First-principles data

Calculations on H$_{\mathrm{i}}$ in monoclinic ordered Hf$_{0.5}$Zr$_{0.5}$O$_2$ [Pc] (polar orthorhombic phase, Hf and Zr in alternate (001) planes, charge +1, C1 symmetry, local vibrational mode: the 3rd highest of 3, a bend or wag of H across its bond to O) with HSE06 at r2SCAN's lattice (remark: may lie within the host's longitudinal optical band) yield a harm. freq. of 848 1/cm.